First-principles data

crystal  symmetry  case  method  remark  result
clean TiN(100) surface  -  ordered monolayer of the thiol C7H8S (R-SH → RS* + ½ H2, R = benzyl), 1-molecule cell, 3.74 molecules/nm²  optB88-vdW on rev-vdW-DF2 geometries  not checked against measurements; noisy by about 0.05 eV  work function Φ of the uncoated substrate 3.20 eV
clean InP(110)  -  neutral C atom on P's site, 1.47 nm² cell  rev-vdW-DF2//r2SCAN+rVV10  r2SCAN+rVV10 missed its lab check  E_seg(6→surface), negative = favourable 0.17 eV; ΔE_seg from layer 6 to layer 2, negative when the atom prefers layer 2 -0.05 eV; energy change on moving the atom from the sixth layer to the third layer 0.10 eV; E(layer 4) − E(layer 6) -0.02 eV
Pt  Fm-3m  free-standing 0.68 nm thick (111) film, 3 atomic layers, with 7.5 O atoms/nm² adsorbed in an ordered layer on the top face  PBEsol + non-self-consistent spin-orbit coupling  -  electronic density of states D(EF) per atom of the conducting material 1.17 states/(eV atom)
4H-SiC (P63mc) doped with tellurium to 3.0×10²¹ cm⁻³ (6.25% of the silicon sites)  -  neutral dopants periodically arranged on quasi-cubic sites (4 C neighbors, Cs symmetry), undoped lattice constants from r2SCAN, SOC omitted  HSE06 on r2SCAN geometries  not checked against measurements; its carriers are neither clearly free nor bound  ΔE on doping of the lowest split VBM level -0.209 eV; weight of the lowest split VBM level in the spectral function 13 %; ΔE on doping of the 2nd-lowest split VBM level -0.121 eV; spectral weight of the second-lowest sublevel of the split valence band edge 78 %
OH/NH-terminated β-Si3N4(0001) (6.0 OH nm⁻², 6.0 NH nm⁻²)  -  band of the rock of CH3 bonded to N (the 3rd highest in wavenumber of 3 such; 6 modes per cell) at the reacting site after the step O-H* + Hf(NMe2)4 → O-Hf(NMe2)3* + HNMe2, 1.5 nm² supercell  rev-vdW-DF2  such values missed their lab check in r2SCAN+rVV10; the product may have lower forms  harmonic vibrational frequency (intensity-weighted average) 1047 cm^-1
gallium nitride  -  Ca replacing Ga, charge +1, spin 1, about Cs symmetry, nucleus: Ga with 4 N at 1.94 to 1.95 Å, 4.68 Å from the atom with the most spin, mean of 2 alike  HSE06  the sign means little, as η is near 1  ⁶⁹Ga quadrupole coupling constant 5.01 MHz; η_EFG 0.95
amorphous As2Se3  -  reaction As-Se + H2 → As-H + H-Se of one molecule with one As-Se bond, at one 2.46 Å bond picked as typical, with the attacked As bonded to 3 Se, and the leaving Se to 1 Se and 1 As at an angle of 108° to the bond  r2SCAN on r2SCAN+rVV10 geometries  not checked against measurements; a learned potential made the glass  relative energy ΔE of the reactant complex (free gas + empty glass = 0) 0.63 eV
platinum dialuminide  Fm-3m  CaF2-type, uniaxial tensile stress along [100] superimposed on a fixed hydrostatic pressure of 4 GPa, other stresses relaxed, stress and strain measured from the pressurized state  r2SCAN  -  lateral strain in the [010] direction at 1% elongation -0.4 %; lateral strain in the [010] direction at 2.5% elongation -1.0 %; lateral strain in the [010] direction at 5% elongation -1.9 %; lateral strain in the [010] direction at 7.5% elongation -2.9 %
hafnium oxide  Pca21  Mg–vacancy defect pair (Mg_{Hf}–V_{O}), charge +1, spin 1/2, on the O site with 3 Hf at a mean 2.10 Å, about C1 symmetry, nucleus: O with 4 Hf at 2.14 to 2.21 Å, 2.69 Å from the atom with the most spin  r2SCAN on HSE06 geometries  this charge is never the stable one; the electron may be partly the host's own  eQV_zz/h at the ¹⁷O nucleus -1.82 MHz; atomic spin population (Voronoi partitioning) 0.025 electrons
ordered Ga0.875Al0.125As  F-43m  Ge replacing Ga, chemically ordered alloy, 4a site, 4 As neighbors, mean bond length 2.46 Å, elemental reservoirs  r2SCAN with HSE06 band edges  not checked against measurements  defect formation energy E^f for a mid-gap Fermi level 1.13 eV; q minimizing the formation energy E_f(q) at EF = Eg/2 above the VBM 1 e
gallium arsenide  -  As–Te defect pair (As_{Ga}–Te_{As}), lowest-energy configuration for each charge state  HSE06  -  formation energy relative to the unstrained crystal at -1.5% hydrostatic volume strain, defect charge 0 123 meV; ΔEf at -2% biaxial strain in the (001) plane, lowest-energy defect orientation, q = 0 145 meV; change in defect formation energy at -1% strain under uniaxial stress along [110] for charge state 0, most favorable orientation 36 meV
amorphous In-Ga-O with In:Ga = 2:1  -  Ga atom (bonded to 4 O; 3.46 Å from the defect) at an O vacancy (charge +2; the missing O was bonded to 1 In and 2 Ga; nearest metals Ga at 2.6 Å, In at 2.7 Å, In at 2.9 Å, Ga at 2.9 Å and Ga at 3.5 Å)  LAK on r2SCAN geometries  such values missed their lab check; a learned potential made the glass; includes a lasting rearrangement of the glass; the sign means little, as η is near 1  quadrupole interaction constant C_Q of the ⁷¹Ga nucleus -16.5 MHz